DFT results

At the PBEsol level, IrNiSi (space group Amm2) shows a formation energy from the elements of -0.49 eV atom⁻¹. According to PET-OMAD-S (machine-learned potential), Sc2Pb2CP2 (space group P-6m2) has a formation energy from the elements of -0.14 eV atom⁻¹.